DFT results

According to r²SCAN, Zn on Ga's site next to a vacancy of Ga in InGaZnO4 [P2/m] (with its cations ordered, net spin 2 μB at charge 0 and 1 μB at charge -1) has a ΔQ (0/-1) of 3.20 amu^½ Å and a largest single-atom relaxation between charge states 0 and -1 of 0.40 angstrom.
At the HSE06 level, interstitial H near the interface of pseudomorphic Al0.25Ga0.75As on GaAs(001) (5.6 Å into the Al0.25Ga0.75As from interface 1, bonded to 1 As + 1 Ga at charge +1, bonded to 1 Al at charge -1) (remark: one site in one model; its depth differs with its charge; this method missed its lab check; includes rebonding) shows a ΔQ (+1/-1) of 8.6 amu^½ Å.
At the r²SCAN level, an As substitutional on Se in zinc-blende ZnSe (total magnetic moment 1 μB for q = 0 and 0 μB for q = -1) shows a ΔQ (0/-1) of 2.25 amu^½ Å and a largest single-atom relaxation between charge states 0 and -1 of 0.11 angstrom.
According to HISS, Ga on In's site next to a vacancy of In in bixbyite In2O3 [Ia-3] (on the In site with 6 O neighbours at a mean 2.19 Å and the In site with 6 O neighbours at a mean 2.19 Å, net spin 0 μB at charge -1 and 1 μB at charge -2, in a metastable form at charge -1) (remark: one charge is never the lowest (negative U)) has a ΔQ (-1/-2) of 6.29 amu^½ Å and a largest single-atom relaxation between charge states -1 and -2 of 0.99 angstrom.
According to HISS, a Pt substitutional on Zr in monoclinic ZrO₂ (total spin moment of 1 μB in the -3 charge state and 0 μB in the -4 charge state, with a metastable structure in the -3 charge state) (remark: it has rearranged away from the named sites; one charge is never the lowest (negative U)) has a ΔQ (-3/-4) of 4.91 amu^½ Å and a largest single-atom relaxation between charge states -3 and -4 of 0.31 angstrom.
At the HSE06 level, Mg on Si's site next to a vacancy of Si in 4H-SiC [P63mc] (on the quasi-cubic site of Si and the quasi-cubic site of Si, net spin 0 μB at charge 0 and 1 μB at charge -1, in a metastable form at charge 0) (remark: the same atoms are lower as another defect; may be a broken-symmetry spin state) shows a ΔQ (0/-1) of 0.90 amu^½ Å and a largest single-atom relaxation between charge states 0 and -1 of 0.12 angstrom.
At the HSE06 level, interstitial O close to the interface of Al₂O₃ on the As-terminated (001) surface of In₀.₅Ga₀.₅As (8.6 Å into the In0.5Ga0.5As from interface 1, the upper As-terminated (001) face of In0.5Ga0.5As against Al2O3, bonded to 1 As + 1 Ga at charge 0, bonded to 2 Ga + 2 In at charge -2) (remark: one site in one model; one charge is only metastable; its depth differs with its charge; this method missed its lab check; includes rebonding) shows a ΔQ (0/-2) of 16.8 amu^½ Å.
According to HSE06, In on Hf's site near the interface of amorphous HfO2 on amorphous InGa3Zn2O8 (0.6 Å into the amorphous HfO2 from interface 2, at a site bonded to 6 O) (remark: one site in one model; a metastable level; includes a wider rearrangement of the stack; involves a charge at which the stack's own anions bond to each other; not converged with the cell's size; this method missed its lab check; includes rebonding) has a ΔQ (+1/0) of 23.5 amu^½ Å.